{"compound": "gas-phase reaction InMeF2 → InMeF + F", "method": "a collision-limit estimate on ωB97M(2)//PBE0-D3(BJ)", "remark": "not checked against measurements", "log10(k∞,max/s⁻¹) at 200 °C": -34.1, "log10(k∞,max/s⁻¹) at 300 °C": -25.1, "log10(k∞,max/s⁻¹) at 400 °C": -18.8}
{"compound": "gas-phase reaction [AlMeCl2]2 → 2 AlMeCl2", "method": "a collision-limit estimate on ωB97M(2)//PBE0-D3(BJ)", "remark": "not checked against measurements", "log10(k∞,max/s⁻¹) at 200 °C": 5.8, "log10(k∞,max/s⁻¹) at 300 °C": 8.1, "log10(k∞,max/s⁻¹) at 400 °C": 9.8}
{"compound": "gas-phase reaction Pt(PF3)3 → Pt(PF3)2 + PF3", "method": "a collision-limit estimate on CCSD(T)//PBE0-D3(BJ)", "remark": "not checked against measurements", "log10(k∞,max/s⁻¹) at 200 °C": 6.0, "log10(k∞,max/s⁻¹) at 300 °C": 8.3, "log10(k∞,max/s⁻¹) at 400 °C": 9.9}
{"compound": "gas-phase reaction In(CF3)Cl2 → InCl2 + CF3", "method": "a collision-limit estimate on r2SCAN-D4//PBE0-D3(BJ)", "remark": "not checked against measurements", "log10(k∞,max/s⁻¹) at 200 °C": -3.8, "log10(k∞,max/s⁻¹) at 300 °C": 0.1, "log10(k∞,max/s⁻¹) at 400 °C": 2.9}
{"compound": "gas-phase reaction LaCp2(CF3) → LaCp2 + CF3", "method": "a collision-limit estimate on CCSD(T)//PBE0-D3(BJ)", "remark": "not checked against measurements; a large T1 diagnostic", "log10(k∞,max/s⁻¹) at 200 °C": -19.1, "log10(k∞,max/s⁻¹) at 300 °C": -12.4, "log10(k∞,max/s⁻¹) at 400 °C": -7.7}
{"compound": "gas-phase reaction VEtCl3 → VCl3 + Et", "method": "a collision-limit estimate on CCSD(T)//PBE0-D3(BJ)", "remark": "not checked against measurements; the program warned about an electronic state", "log10(k∞,max/s⁻¹) at 200 °C": -0.7, "log10(k∞,max/s⁻¹) at 300 °C": 2.8, "log10(k∞,max/s⁻¹) at 400 °C": 5.2}
{"compound": "gas-phase reaction In(NMe2)3 → In(NMe2)2 + NMe2", "method": "a collision-limit estimate on PBE0-D3(BJ)", "remark": "not checked against measurements", "log10(k∞,max/s⁻¹) at 200 °C": -2.5, "log10(k∞,max/s⁻¹) at 300 °C": 1.5}
{"compound": "gas-phase reaction TiF(OMe)3 → TiF(OMe)2 + OMe", "method": "a collision-limit estimate on r2SCAN-D4//PBE0-D3(BJ)", "remark": "not checked against measurements", "log10(k∞,max/s⁻¹) at 200 °C": -24.8, "log10(k∞,max/s⁻¹) at 300 °C": -17.1, "log10(k∞,max/s⁻¹) at 400 °C": -11.6}
{"compound": "gas-phase reaction [CaMe2]2 → 2 CaMe2", "method": "a collision-limit estimate on PBE0-D3(BJ)", "remark": "not checked against measurements", "log10(k∞,max/s⁻¹) at 200 °C": -4.1, "log10(k∞,max/s⁻¹) at 300 °C": 0.0, "log10(k∞,max/s⁻¹) at 400 °C": 2.9}
{"compound": "gas-phase reaction GaMe2(CH2tBu) → GaMe2 + CH2tBu", "method": "a collision-limit estimate on r2SCAN-D4//PBE0-D3(BJ)", "remark": "not checked against measurements", "log10(k∞,max/s⁻¹) at 300 °C": -5.3, "log10(k∞,max/s⁻¹) at 400 °C": -1.6}
{"compound": "gas-phase reaction Zr(iPr)(OMe)3 → Zr(OMe)3 + iPr", "method": "a collision-limit estimate on ωB97M-V//PBE0-D3(BJ)", "remark": "not checked against measurements", "log10(k∞,max/s⁻¹) at 400 °C": -0.3}
{"compound": "gas-phase reaction Ti(NEt2)(OMe)3 → Ti(OMe)3 + NEt2", "method": "a collision-limit estimate on CCSD(T)//PBE0-D3(BJ)", "remark": "not checked against measurements", "log10(k∞,max/s⁻¹) at 200 °C": -13.2, "log10(k∞,max/s⁻¹) at 300 °C": -7.3, "log10(k∞,max/s⁻¹) at 400 °C": -3.2}
{"compound": "gas-phase reaction MoCl3(NMe2)2 → MoCl3(NMe2) + NMe2", "method": "a collision-limit estimate on ωB97M(2)//PBE0-D3(BJ)", "remark": "not checked against measurements", "log10(k∞,max/s⁻¹) at 300 °C": 0.1, "log10(k∞,max/s⁻¹) at 400 °C": 2.9}
{"compound": "gas-phase reaction Sc(SiH3)Cl2 → ScCl2 + SiH3", "method": "a collision-limit estimate on CCSD(T)//PBE0-D3(BJ)", "remark": "not checked against measurements", "log10(k∞,max/s⁻¹) at 400 °C": -0.9}
{"compound": "the gas-phase reaction Cu(C5Me5)2 → Cu(C5Me5) + C5Me5", "method": "a collision-limit estimate on ωB97M(2)//PBE0-D3(BJ)", "remark": "not checked against measurements; the functionals disagree widely", "log10(k∞,max/s⁻¹) at 200 °C": -7.5, "log10(k∞,max/s⁻¹) at 300 °C": -2.8, "log10(k∞,max/s⁻¹) at 400 °C": 0.5}
{"compound": "gas-phase reaction YCl3(thf) → YCl3 + THF", "system": "thf: tetrahydrofuran", "method": "a collision-limit estimate on ωB97M(2)//PBE0-D3(BJ)", "remark": "not checked against measurements", "log10(k∞,max/s⁻¹) at 200 °C": 0.8}
{"compound": "gas-phase reaction HfEt(OMe)3 → Hf(OMe)3 + Et", "method": "a collision-limit estimate on ωB97M(2)//PBE0-D3(BJ)", "remark": "not checked against measurements", "log10(k∞,max/s⁻¹) at 200 °C": -13.1, "log10(k∞,max/s⁻¹) at 300 °C": -7.3, "log10(k∞,max/s⁻¹) at 400 °C": -3.2}
{"compound": "gas-phase reaction [ZnMe(SH)]2 → 2 ZnMe(SH)", "method": "a collision-limit estimate on ωB97M-V//PBE0-D3(BJ)", "remark": "not checked against measurements", "log10(k∞,max/s⁻¹) at 200 °C": 10.8, "log10(k∞,max/s⁻¹) at 300 °C": 12.2}
{"compound": "gas-phase reaction MoCp(CO)2(NO) → Mo(CO)2(NO) + Cp", "method": "a collision-limit estimate on CCSD(T)//PBE0-D3(BJ)", "remark": "not checked against measurements; a large T1 diagnostic; the program warned about an electronic state", "log10(k∞,max/s⁻¹) at 200 °C": -36.1, "log10(k∞,max/s⁻¹) at 300 °C": -26.1, "log10(k∞,max/s⁻¹) at 400 °C": -19.1}
{"compound": "the gas-phase reaction CrI2 → CrI + I", "method": "a collision-limit estimate on CCSD(T)//PBE0-D3(BJ)", "remark": "not checked against measurements; the program warned about an electronic state", "log10(k∞,max/s⁻¹) at 200 °C": -11.5, "log10(k∞,max/s⁻¹) at 300 °C": -6.8, "log10(k∞,max/s⁻¹) at 400 °C": -3.5}
{"compound": "the gas-phase reaction GaH2Me → GaHMe + H", "method": "a collision-limit estimate on CCSD(T)//PBE0-D3(BJ)", "remark": "not checked against measurements", "log10(k∞,max/s⁻¹) at 200 °C": -20.9, "log10(k∞,max/s⁻¹) at 300 °C": -14.3, "log10(k∞,max/s⁻¹) at 400 °C": -9.7}
{"compound": "gas-phase reaction TaF5(AsH3) → TaF5 + AsH3", "method": "a collision-limit estimate on ωB97M-V//PBE0-D3(BJ)", "remark": "not checked against measurements", "log10(k∞,max/s⁻¹) at 200 °C": 12.4}
{"compound": "gas-phase reaction In(thd)3 → In(thd)2 + thd", "system": "thd: 2,2,6,6-tetramethyl-3,5-heptanedionato", "method": "a collision-limit estimate on PBE0-D3(BJ)", "remark": "not checked against measurements", "log10(k∞,max/s⁻¹) at 400 °C": -6.3}
{"compound": "gas-phase reaction VCl3Br → VCl3 + Br", "method": "a collision-limit estimate on CCSD(T)//PBE0-D3(BJ)", "remark": "not checked against measurements; the program warned about an electronic state", "log10(k∞,max/s⁻¹) at 200 °C": -9.8, "log10(k∞,max/s⁻¹) at 300 °C": -5.2, "log10(k∞,max/s⁻¹) at 400 °C": -1.9}
{"compound": "gas-phase reaction [La(NHMe)3]2 → 2 La(NHMe)3", "method": "a collision-limit estimate on CCSD(T)//PBE0-D3(BJ)", "remark": "not checked against measurements", "log10(k∞,max/s⁻¹) at 300 °C": -0.9, "log10(k∞,max/s⁻¹) at 400 °C": 2.0}
{"compound": "gas-phase reaction BMe2(SiCl3) → BMe2 + SiCl3", "method": "a collision-limit estimate on r2SCAN-D4//PBE0-D3(BJ)", "remark": "not checked against measurements", "log10(k∞,max/s⁻¹) at 200 °C": -18.2, "log10(k∞,max/s⁻¹) at 300 °C": -11.6, "log10(k∞,max/s⁻¹) at 400 °C": -7.0}
{"compound": "the gas-phase reaction W(C6H6)2 → W(C6H6) + C6H6", "method": "a collision-limit estimate on r2SCAN-D4//PBE0-D3(BJ)", "remark": "not checked against measurements; a ground state's spin is unsure", "log10(k∞,max/s⁻¹) at 200 °C": -22.9, "log10(k∞,max/s⁻¹) at 300 °C": -15.5}
{"compound": "the gas-phase reaction ZrCl(OMe)3 → ZrCl(OMe)2 + OMe", "method": "a collision-limit estimate on ωB97M(2)//PBE0-D3(BJ)", "remark": "not checked against measurements", "log10(k∞,max/s⁻¹) at 200 °C": -33.0, "log10(k∞,max/s⁻¹) at 300 °C": -23.8, "log10(k∞,max/s⁻¹) at 400 °C": -17.4}
{"compound": "gas-phase reaction Cr(Me-amd)3 → Cr(Me-amd)2 + Me-amd", "system": "Me-amd: N,N'-dimethylacetamidinato", "method": "a collision-limit estimate on PBE0-D3(BJ)", "remark": "not checked against measurements", "log10(k∞,max/s⁻¹) at 200 °C": -9.0, "log10(k∞,max/s⁻¹) at 300 °C": -3.9, "log10(k∞,max/s⁻¹) at 400 °C": -0.4}
{"compound": "gas-phase reaction Ru(CO)4(OH2) → Ru(CO)4 + H2O", "method": "a collision-limit estimate on r2SCAN-D4//PBE0-D3(BJ)", "remark": "not checked against measurements", "log10(k∞,max/s⁻¹) at 200 °C": 13.0}
{"compound": "gas-phase reaction W(CO)5(CNMe) → W(CO)4(CNMe) + CO", "system": "CNMe: methyl isocyanide", "method": "a collision-limit estimate on PBE0-D3(BJ)", "remark": "not checked against measurements", "log10(k∞,max/s⁻¹) at 200 °C": -3.2, "log10(k∞,max/s⁻¹) at 300 °C": 0.6, "log10(k∞,max/s⁻¹) at 400 °C": 3.3}
{"compound": "gas-phase reaction Ru(CO)4(PF3) → Ru(CO)4 + PF3", "method": "a collision-limit estimate on PBE0-D3(BJ)", "remark": "not checked against measurements", "log10(k∞,max/s⁻¹) at 200 °C": 2.9, "log10(k∞,max/s⁻¹) at 300 °C": 5.7, "log10(k∞,max/s⁻¹) at 400 °C": 7.6}